First-principles data

* Ge₈S₃Se₂Te₃ in C2/m: DFT (r2SCAN) formation enthalpy -0.07 eV atom⁻¹
* CuMo in R3̄m: DFT (r2SCAN) (remark: doubtful: it includes the strain energy of another functional's geometry) formation enthalpy 0.38 eV atom⁻¹